Crystal	Symmetry	System	Method	Remark	Result
adsorbate-free Ta (110) facet	-	surface Ta atom (bonded to 10 Ta, and to N and F of the adsorbate; 0.2 Å above the adsorbate-free surface's top heavy atom) beside reacted NF3 (split into N (on Ta) and 3 × F (on Ta)), coverage 0.81 per nm²	r2SCAN on r2SCAN+rVV10 geometries	other products may be lower	Bader effective charge of tantalum in the ground state 0.61 e; Bader charge of Ta with the core hole (hole charge included) 0.04 e
distorted form of the adsorbate-free c-TaN(100) surface	-	surface Ta atom (bonded to 5 N, and to N of the adsorbate; 0.6 Å below the adsorbate-free surface's top heavy atom; one of 2 alike) beside intact adsorbed SiH(NMe2)3, coverage 0.65 per nm²	r2SCAN on r2SCAN+rVV10 geometries	the thin slab distorts; the surface is metastable, as it has a lower form	Bader effective charge of tantalum in the ground state 1.82 e; Bader charge of Ta with the core hole (hole charge included) 1.31 e; range of initial-state Ta 4f7/2 core-level shifts among like atoms (max − min) 0.06 eV
diniobium nitride	#162	interstitial Ta ($\mathrm{Ta_{i}}$) diffusion	r2SCAN	-	net atomic charge of Ta from Bader analysis, lowest-energy state 0.97 e; magnetic moment of Ta in the lowest-energy state 0 μB; relaxation volume in the lowest-energy state 19.6 Å3; d$_{min}$(Ta-N) in the lowest-energy configuration 2.13 angstrom
platinum dialuminide	#225	vacancy-assisted Ta migration, on Al's site, paired with a vacancy of Al	r2SCAN	-	Q$_B$(Ta, TS) from Bader charge analysis 1.29 e; local magnetic moment on Ta in the transition state 0 μB; transition-state relaxation volume -1.4 Å3; d$_{min}$(Ta-Pt) at the TS 2.52 angstrom; d$_{min}$(Ta-Al) at the TS 2.81 angstrom
tungsten mononitride	#221	Ta incorporated on the W sublattice (TaW)	r2SCAN	-	partial charge on tantalum from Bader analysis 1.83 e; local magnetic moment on Ta 0 μB; relaxation volume 1.6 Å3; minimum Ta-N distance 2.08 angstrom
Os	P63/mmc	Ta migration by the vacancy mechanism, on Os's site, paired with a vacancy of Os	r2SCAN	-	net atomic charge of Ta from Bader analysis, lowest-energy state 1.54 e; magnetic moment of Ta in the lowest-energy state 0 μB; relaxation volume in the lowest-energy state -0.8 Å3; d$_{min}$(Ta-Os) in the lowest-energy configuration 2.67 angstrom
ruthenium monosilicide	#221	vacancy-assisted Ta migration, on Ru's site, paired with a vacancy of Ru	r2SCAN	-	Q$_B$(Ta, TS) from Bader charge analysis 0.72 e; local magnetic moment on Ta in the transition state 0 μB; transition-state relaxation volume 7.8 Å3; d$_{min}$(Ta-Si) at the TS 2.52 angstrom; d$_{min}$(Ta-Ru) at the TS 2.97 angstrom
IrAl	Pm-3m	Ta migration by the vacancy mechanism, on Ir's site, paired with a vacancy of Ir	r2SCAN	-	Q$_B$(Ta, TS) from Bader charge analysis -0.29 e; local magnetic moment on Ta in the transition state 1.11 μB; transition-state relaxation volume 9.4 Å3; d$_{min}$(Ta-Al) at the TS 2.63 angstrom; d$_{min}$(Ta-Ir) at the TS 2.78 angstrom
W2C	P-31m	Ta migration by the interstitial mechanism	r2SCAN	-	net atomic charge of Ta from Bader analysis, lowest-energy state 1.44 e; magnetic moment of Ta in the lowest-energy state 0 μB; relaxation volume in the lowest-energy state 18.7 Å3; d$_{min}$(Ta-C) in the lowest-energy configuration 2.15 angstrom; d$_{min}$(Ta-W) in the lowest-energy configuration 2.77 angstrom
Ir(111) slab with a p(2×2) array of O adatoms in threefold fcc positions (¼ monolayer)	-	Ta atom (bonded to 5 F, and to O of the surface) of intact adsorbed TaF5, coverage 0.98 per nm²	r2SCAN on r2SCAN+rVV10 geometries	a bond of the surface opens	Bader effective charge of tantalum in the ground state 3.06 e; Bader charge of Ta with the core hole (hole charge included) 2.89 e; Bader electron gain ΔN of the adsorbate in response to core ionization (overestimates the transferred charge) 0.86